a test of r2SCAN's magnetic order (no splitting calculated) gives Mn2NaSbO6 in C2/m, monoclinic a mean altermagnetic splitting in HSE06 of 0.000 eV.
a test of r2SCAN's magnetic order (no splitting calculated) gives Sr2CuTeO6 in I4/m a mean altermagnetic splitting in HSE06 of 0.000 eV.